Q: What does r2SCAN meta-GGA give for orthorhombic TaNi3 (space group Fmmm, No. 69)?
A: The calculated band gap is 0.00 eV.

Task: estimate the CHGNet 0.3.0 (machine-learned potential) result for ilmenite-type MnNiO3 (remark: without LO-TO splitting).
Answer: highest phonon wavenumber at q = 0 (without LO–TO splitting) 506 1/cm